First-principles data

With DFT-PBE, we obtain for NiKP3O9 (space group R3, no. 146) a computed electronic band gap of 1.81 eV.
With DFT-PBEsol, we obtain for Li2BiNbO6 (space group R3) (-0.5% biaxial strain in the (0001) plane) an average electron effective mass of 0.75 m_0.
Experimentally, GeBiSbTe4 (trigonal, R-3m) has a band gap of 0.2 eV. Calculations on GeBiSbTe4 (space group I-4m2) with DFT-r2SCAN yield a computed electronic band gap of 0.00 eV.
Calculations on Hf2CN (space group R-3m, no. 166) ((11-20) biaxial strain, ε = +3%) with DFT (LDA) yield a D(E) averaged from about 0.2 eV below to about 0.2 eV above E_F of 0.248 states/eV per atom and a ⟨v_F⟩ of 8.417 10⁵ m/s.
Calculations on RhO2 (space group P42/mnm) (on the lattice of RuO2) with DFT-PBEsol yield a mean nearest-neighbor separation of 1.941 angstrom and a mean distance between the rhodium site and the 6 closest atoms of 1.959 angstrom.
Calculations on GaInZn3O6 (space group R3m, no. 160) ((0001) biaxial strain, ε = +3.6%) with DFT-PBEsol yield a V/N of 12.3 Å^3/atom.
With Tersoff (force field), we obtain for an ultrathin sheet of BN (boron nitride) (ε_biax = +0.8% in plane) (remark: without LO-TO splitting) a maximum zone-center phonon frequency (no LO-TO splitting) of 1616 cm-1.
With DFT-PBEsol, we obtain for LiMn4O8 (space group R-3m) an a-axis lattice constant of 5.637 angstrom and a mass density of 4.278 g/cm³.